## cuprous aluminum tetrabromide in I-4, no. 82
LDA results
remark: doubtful
hole mass (harmonic mean over directions): 2.403 m_e

## Li4AgCl5 in R3m, on the lattice of Li4AgBr5
HSE06 results
theoretical band gap: 4.11 eV